DFT results

crystal  space group  method  formation energy [eV/atom]
Ti3Pt3Zn2  Immm  r²SCAN  -0.78